Simulation summary

amorphous InGaZnO$_4$ bearing 6.9 OH groups per square nanometer, surface O atom (bonded to Zn and 2 Ga, and to Zr of the adsorbate; 0.5 Å below the adsorbate-free surface's top heavy atom) beside the adsorbed product of the step O-H* + O-Zr(C5H5)(NMe2)2* → (O)2Zr(C5H5)(NMe2)* + HNMe2 (earlier: ZrCp(NMe2)3 binds at O-H and loses NMe2 as HNMe2), surface coverage 0.86 nm⁻²
functional: r2SCAN ΔSCF on r2SCAN+rVV10 geometries
remark: its lab check passed, but had no case like this; one small patch, and a learned potential made the glass; the surface is metastable, as it has a lower form; the product may have lower forms
O 1s core ionization energy (relative to the vacuum level of the surface with no adsorbate, calibrated using one experimental peak): 535.57 eV
ΔE$_B$(O 1s) relative to the substrate line: 1.02 eV
initial-state term of ΔE$_B$(O 1s) relative to the substrate line: 0.76 eV
final-state term of ΔE$_B$(O 1s) relative to the substrate peak: 0.26 eV

amorphous InZnO_x (In/Zn = 5/1), H atom (neighbours Zn at 1.74 Å (which has 3 O), In at 2.17 Å (4 O), In at 2.36 Å (5 O); nearest O at 2.69 and 2.69 Å) at interstitial H (charge -1; as H on metal; nearest metals Zn at 1.7 Å, In at 2.2 Å, In at 2.4 Å, Zn at 3.1 Å and In at 3.1 Å)
functional: r²SCAN
remark: such values missed their lab check, which had only other elements; a learned potential made the glass; usually not the lowest form at this charge; includes a lasting rearrangement of the glass
²H quadrupole coupling constant C_Q: 0.028 MHz
electric-field-gradient (EFG) asymmetry η: 0.54

reaction AlH2(acac)* → AlH(acac)* + H* on Al-terminated NiAl(100), acac: acetylacetonate
functional: harmonic transition-state theory on rev-vdW-DF2
remark: this method missed its lab check on barriers; a bond is so stretched that an adsorbate may be little more than its pieces
log₁₀ of the forward rate constant k$_f$ (s⁻¹) at 200 °C: 10.0
log₁₀ of the forward rate constant k$_f$ (s⁻¹) at 300 °C: 10.6
log₁₀ of the forward rate constant k$_f$ (s⁻¹) at 400 °C: 11.0

hydroxylated monoclinic ZrO2(-111), with 4.5 bridging OH per nm², I atom (bonded to Zr of the surface; accepting 2 H bonds from O) of reacted HI (split into I (on Zr) and H (on O)), coverage 0.75 per nm²
functional: r2SCAN+rVV10
remark: other products may be lower
adsorbate–substrate bond distance d(I–Zr): 3.06 Å
shortest HB length r$_{HB}$ (H to acceptor, accepted from O–H): 2.50 Å
Δz above the uppermost heavy atom of the adsorbate-free surface: 1.3 Å

bare Si(111)-(2×2) surface with adatoms, reaction GeH3Cl(g) → GeH3* + Cl* (dissociative adsorption; GeH3 goes to the Si rest atom and Cl to the Si adatom) at an adatom and the nearest rest atom (bare Si and bare Si), lateral cell area of 1.54 nm²
functional: HSE06-D3(BJ)//r2SCAN+rVV10
remark: r2SCAN+rVV10 missed its lab check on barriers
forward reaction barrier from the adsorbed state: 0.47 eV
energy of the transition state above the separated reactants: 0.00 eV
reverse activation barrier E$_a$(rev): 2.74 eV
effective energy barrier (largest climb from any state to any later state on the path): 0.47 eV

silicon oxidation by aqueous H$_2$O$_2$ in the cluster approximation (Si-Si bond of SiF$_3$-SiH(SiH$_3$)$_2$), stepwise oxidative pathway, 1 M etchant, 3 added explicit waters
functional: ωB97M-V/SMD//B3LYP-D4
remark: this method missed its lab check
Gibbs free energy of the reactant complex relative to the separated reactants at 25 °C: 27.7 kJ mol⁻¹
G$_{rel}$ of the Si–O bond-forming, H-transfer transition state TS1 (25 °C, zero at separated reactants): 35.4 kJ mol⁻¹
Gibbs free energy of the intermediate (adduct) relative to the separated reactants at 25 °C: 29.2 kJ mol⁻¹
ΔG(25 °C) for separated reactants → TS2 (Si–Si and O–O cleavage with Si–O formation and H transfer): 59.2 kJ mol⁻¹
relative free energy of the product complex (PC) at 25 °C, with the sum of the isolated reactants set to zero: -501.7 kJ mol⁻¹

the gas-phase protolysis WO2Cl2 + CH3C(O)OH → WO2(CH3C(O)O)Cl + HCl
functional: ωB97X-D3(BJ)
W–Cl interatomic distance for the bond that reacts in the first reactant: 2.25 Å
Mayer bond index for the W-Cl bond that reacts in the first reactant: 1.09
atomic charge of W in the first reactant from Hirshfeld population analysis: 0.78 e
length of the hydrogen–oxygen bond that reacts in the second reactant: 0.97 Å
H-O Mayer BO (reacting bond, reactant 2): 0.95

β-gallium sesquioxide in C2/m, Be$_{\mathrm{Ga}}$-Ca$_{\mathrm{Ga}}$ associate, charge -1, spin 1/2, on the Ga site with 4 O at a mean 1.84 Å and the Ga site with 6 O at a mean 2.00 Å, about C1 symmetry, nucleus: Ca with 6 O at 2.15 to 2.35 Å, part of the defect, 2.33 Å from the atom with the most spin
functional: HSE06
remark: the isotropic part lacks core polarization
Ca-43 hyperfine principal value with the smallest modulus: 1.54 MHz
⁴³Ca hyperfine tensor eigenvalue of intermediate absolute value: 2.53 MHz
largest principal ⁴³Ca hyperfine interaction constant by absolute value: 2.58 MHz

bare Al(111), ordered monolayer of the thiol C11H24OS (R-SH → RS* + ½ H2, R = 11-hydroxyundecyl), 4.84 molecules per nm², 1 per cell
functional: optB88-vdW on rev-vdW-DF2 geometries
remark: not checked against measurements; a thicker slab binds a little more weakly
monolayer formation energy per molecule from the uncoated substrate and the vapor (negative values favorable): -2.52 eV

reaction SiH3N(CH3)2* → SiH2N(CH3)2* + H* on Si-terminated C54-TiSi2(111) precovered with 3.9 (Cp) per nm², lateral cell area: 1.82 nm²
functional: rev-vdW-DF2
remark: the layer has a lower arrangement that the search missed; getting through the layer probably has a higher barrier
transition-state Si–H bond length for the bond being broken: 2.09 Å
abs(ν$_{imag}$) at the TS, rigid slab: 407 cm⁻¹
net charge on the adsorbate at the saddle point (Bader partitioning): -0.84 e
ZPE difference between transition state and initial state: -0.02 eV

reaction Ru(C6H6)(chd)(g) + 8 H2(g) → Ru(s) + C6H6(g) + 6 CH4(g), chd: 1,3-cyclohexadiene
functional: ωB97M(2) with measured sublimation enthalpies
remark: the same calculation in ωB97M-V missed its lab check
heat of reaction at 298 K (ΔH): -6.27 eV

amorphous indium gallium zinc oxide (In:Ga:Zn = 10:1:1 in atomic ratio) with interstitial hydrogen, 177-atom supercell, sample 7, E$_F$ at the CBM, referenced to ½H$_2$
functional: HISS
remark: a learned potential made the glass; not checked against measurements; includes a lasting rearrangement of the glass
formation energy E$_f$ at the most favorable site for OH with two neighboring trapped electrons at charge -1: -0.59 eV